Simulation summary

monoclinic Nb6C5N (space group C2/m)
functional: r²SCAN
magnetic moment: 0.00 μB per atom

monoclinic Sr4La4BeAl5HfReO24 (space group Cm)
functional: r²SCAN
magnetic moment: 0.00 μB per atom

monoclinic K4PdAu5 (space group C2/m)
functional: r²SCAN
magnetic moment: 0.00 μB per atom

monoclinic Li2WO4 (dilithium tungstate) (space group C2)
functional: r²SCANh
magnetic moment: 0.00 μB per atom

cubic BaAu6O4 (space group Fm-3m)
functional: r²SCAN
magnetic moment: 0.00 μB per atom

tetragonal Rb2Sn4TeCl8 (space group I4/m)
functional: HSEsol
magnetic moment: 0.00 μB per atom

orthorhombic Ti3Sn7O20 (space group Cmmm)
functional: r²SCAN
magnetic moment: 0.00 μB per atom

orthorhombic ordered Sn0.5Ge0.5Se (space group Pmn21)
functional: rev-vdW-DF2
magnetic moment: 0.00 μB per atom